Simulation summary

rev-vdW-DF2 predicts that CHCHCCHCHC/W(110) has a d_min(C–W), adsorbate C to surface W of 2.03 Å and a maximum C–C bond distance in the adsorbate of 1.50 Å.